Computed values

An O vacancy (charge +1; the missing O was bonded to 2 In, 1 Ga and 1 Zn; nearest metals Ga at 1.9 Å, Zn at 2.0 Å, In at 2.2 Å, In at 2.3 Å and Ga at 3.7 Å) in amorphous InGaZnO4 (cooled at 270 K/ps) was studied in HSE06 on r2SCAN geometries (remark: not checked against measurements; a learned potential made the glass; it may ionize in a larger cell; this form is never the stable one in HSE06), where its standard deviation of the complete electron paramagnetic resonance line shape from hyperfine coupling to indium, gallium and hydrogen nuclei equals 201.5 mT, its residual In, Ga and H hyperfine-induced ESR width without the dominant nucleus (SD of the full spectrum about its centre) equals 107.6 mT and its participation ratio (PR) of the spin density as a fraction of a roughly 170-atom cell equals 0.124.